First-principles data

| formula | symmetry | method | calculated band gap [eV] |
|---|---|---|---|
| intermetallic SrMg3La2 | P4/mmm, tetragonal | hybrid DFT (HSE06) | 0.0 |